Computed values

When ClSbTe (P3m1, #156) is calculated with r2SCAN+D4, the density is 5.00 g/cm³ and the energy above competing phases is 4 meV/atom. When Cl2H2O4S (Cm, #8) is calculated with r2SCAN+D4, the strongest infrared line is 2686 cm⁻¹, the strength of the strongest infrared line is 5497 km/mol per formula unit, the strength per volume of all the infrared lines is 93.85 km/mol per Å³ and the highest vibration at Γ, without the longitudinal shift is 2774 cm⁻¹. When AgICl4 (C2/c) is calculated with DFT (PBE), the magnetic moment is 0.00 μB per atom. Experimentally, Fe2O3 (spinel, Fd-3m) has a saturation magnetisation of 0.524 T (cation-deficient spinel, varies with heat treatment and atmosphere). Experimentally, Fe2O3 (α, corundum, R-3c) has an ordered moment of 5 μB (for Fe). We ran r2SCAN+U+rVV10 on Fe2O3 (C2/c, #15) and found that its largest atomic moment is 3.91 μB, its magnetisation is 0.00 T and its lead of parallel spins over the best other order is -266 meV per magnetic atom. When Cl3CrRb (C2/c, #15) is calculated with r2SCAN+U, the largest atomic moment is 3.43 μB, the magnetisation is 0.00 T and the lead of parallel spins over the best other order is -31 meV per magnetic atom. We ran r2SCAN meta-GGA on Nb2O6Sr (Pmm2, #25) (element: Li) and found that its mean binding energy of Li in the voids is 1.57 eV per atom, its mean voltage on filling with Li is 1.57 V, its swelling on filling with Li is 3.2 %, its energy above rivals once filled with Li is 46 meV per atom and its largest strain on filling it with Li is 1.2 %. When NiAs-type TeZr (P6_3/mmc, #194) is calculated with r2SCAN meta-GGA, the magnetic moment is 0.00 μB per atom. We ran HSE06 hybrid DFT on Ag2GeO4Sr (I222, #23) and found that its magnetic moment is 0.00 μB per atom. We ran r2SCAN with spin-orbit coupling on LiScTe2 (R-3m) and found that its valley splitting of the valence edge in r2SCAN is 0.000 meV. We ran r2SCAN meta-GGA on Pb2SnF6 (C2/c) and found that its magnetic moment is 0.00 μB per atom. When AgBiLi2O4 (P2/c, #13) is calculated with r2SCAN meta-GGA, the density is 7.02 g/cm³, the energy above competing phases is 70 meV/atom and the cohesive energy is 3.68 eV/atom. We ran r2SCAN meta-GGA on AlCoH5Na (P4/nmm, #129) and found that its magnetic moment is 0.00 μB per atom. We ran the free ion's multiplets on MgSi2Sm2 (P4/mbm, #127) and found that its free f ion's effective moment at 300 K is 1.6 μB. We ran r2SCAN+U on BaMn2NaO6 (P6_3/mmc, #194) and found that its magnetic moment is 0.00 μB per atom. When CrNiO6Sb (C2/m, #12) is calculated with r2SCAN meta-GGA, the density is 5.95 g/cm³, the cohesive energy is 4.67 eV/atom and the states at Fermi level is 0.044 per eV per atom. When Pd3Si2Y2Zn (P2_1, #4) is calculated with r2SCAN meta-GGA, the density is 7.29 g/cm³, the energy above competing phases is 73 meV/atom, the cohesive energy is 4.78 eV/atom and the states at Fermi level is 0.36 per eV per atom. We ran DFT (PBE) on Al2Bi4Sr3 (C2/c, #15) and found that its density is 6.00 g/cm³, its energy above competing phases is 34 meV/atom and its cohesive energy is 2.97 eV/atom. We ran r2SCAN meta-GGA on InNi4Zr (F-43m, #216) and found that its shear modulus is 74 GPa and its Young's modulus is 195 GPa. We ran HSE06 hybrid DFT on AgCl3LiRb (Cc, #9) and found that its calculated band gap is 4.49 eV. When Ag3RbS2 (C2/m, #12) is calculated with r2SCAN meta-GGA, the density is 5.64 g/cm³, the energy above competing phases is 8 meV/atom and the cohesive energy is 3.04 eV/atom. When AgI (P-3m1, #164) is calculated with r2SCAN+D4, the calculated excess of a free layer's least direct gap over its band gap is 0.00 eV, the depth of a free layer's highest filled level below the vacuum's is 5.97 eV, the step in the vacuum level across a free layer is 0.00 eV, the calculated excess of a free layer's band gap over the crystal's is 0.53 eV and the net moment of a free layer is 0 μB per nm². When GeMn2O4 (Cmcm, #63) is calculated with r2SCAN+U, the calculated least direct gap is 1.87 eV. When Ca3MnS4 (P4/nmm, #129) is calculated with a learned potential, on a structure that the potential relaxed and DFT didn't, the volume by a learned potential, on a structure that it relaxed and DFT didn't is 23.04 Å³ per atom, the formation energy by a learned potential, on a structure that it relaxed and DFT didn't is -2.028 eV per atom and the energy above rivals by a learned potential, on a structure that it relaxed and DFT didn't is 107 meV per atom. When CaCd2In2P4 (P-3m1, #164) is calculated with r2SCAN meta-GGA, the formation energy is -0.48 eV per atom.